Calculated properties

According to r2SCAN+rVV10, Rb2SiH6 (space group Fm-3m) has a magnetic moment per atom of 0.00 μB/atom. According to r2SCAN, trigonal In₃SiTe₂ (space group No. 164) has a solar absorptance of a flat surface of 42 %, a Q_LSP (−ε′/ε″) at 633 nm of 0.00, a reflectance (633 nm) of 55 %, a light transmittance τ_v of a layer of thickness 10 nm under daylight illumination of 15 % and a polarization-dependent reflectance difference (633 nm) of 1 points. According to r2SCAN, for the best-conducting or the mean polarisation, orthorhombic Ni₂BaGe (space group No. 63) (remark: above a zero of ε1 at 1.20 eV that is too damped to count) has a lowest plasmon energy (best-conducting or mean polarization) of 10.86 eV. At the a calculation of effective masses (r2SCAN on HSE06's structure, without spin-orbit coupling) level, tetragonal CdSiAs₂ (cadmium silicon arsenide) (space group No. 112) shows a direction-averaged hole mass of 0.26 m₀, an electron effective mass for density of states calculations of 0.26 m₀, an effective electron mass m_n* in the direction of lowest mass of 0.22 m₀, a maximum directional electron effective mass of 0.27 m₀, an energy separation to the next conduction band at the CBM of 1.08 eV and a density of states effective mass of holes m_dh of 0.31 m₀. At the r2SCAN level, hexagonal BiSn₂Ba₆ (space group No. 189) shows a density of 5.23 g/cm3, a ΔE vs. competing phases of 69 meV atom⁻¹, a cohesive energy per atom of 3.12 eV per atom and an electronic DOS g(E_F) of 0.57 per eV per atom. According to r2SCAN, trigonal Ru₃Ti₂Li (space group No. 164) has a formation energy per atom of -0.40 eV per atom. According to r2SCAN, monoclinic USr₂O₅ (space group No. 14) has a volume of 16.3 Å³/atom. At the r2SCAN level, tetragonal ReZr₁₀Sb₅ (space group No. 97) shows a formation energy per atom of -0.71 eV per atom.